Simulation summary

Within RPBE, a substitutional manganese impurity at the aluminum site in L12 scandium trialuminide [Pm-3m] (remark: not checked against measurements) is found to have a dE_f/dε for uniaxial stress ∥ [100] (ε > 0 in tension, max. over orientations) of 3 meV/%.